First-principles data

formula, space group, case, functional, remark, ionization energy [eV]
Sr2MgS3, P-3m1, "(10-10) surface, 14.0 Å film", DFT-r2SCAN, -, 4.5
ordered In0.875Ga0.125Se0.625S0.375, -, 2D form, DFT-r2SCAN, doubtful, 6.2
HfPt4S4Se6, "Cm, monoclinic", "2D form, number of layers: 2", HISS+SOC, doubtful, 6.0
Sc2Bi2Sb2Te9, -, "Sb_Sc^0 center (site 1 of 2) in a sheet, supercell of 30 atoms", DFT-HSE06, doubtful, 5.5
Rb4BeP2, -, "slab cut parallel to the (11-20) plane, roughly 9 angstroms thick, using the ordered phase's crystallographic axes", HSEsol, -, 2.8
Tl2HSBr, -, "slab cut parallel to the (100) plane, ~12 Å thick, indexed on the ordered crystal's axes, outermost Tl replaced by Cs", DFT-HSE06, -, 4.6
MgZn2Se2Te(0 1 0) surface, "Cm, monoclinic", 6.2 Å thick layer, MS0, -, 5.8
BaHOCl, Pnma, "(010) surface, 11.9 Å film", TASK, -, 5.7
AgHS, "Aem2, orthorhombic", "2D form, number of layers: 4", r2SCAN+rVV10, -, 5.4
aluminum oxide(0 1 0) surface, "C2/c, monoclinic", 8.6 Å thick layer, DFT-r2SCAN, -, 7.3
Cs4RhO4(1 0 0) surface, "I4/m, tetragonal", 8.6 Å thick layer, DFT-HSE06, not the ground state, 2.9
Ca2SCl2, "R-3m, rhombohedral", "2D form, layer number N = 1", PBEsol+D3(BJ), -, 7.1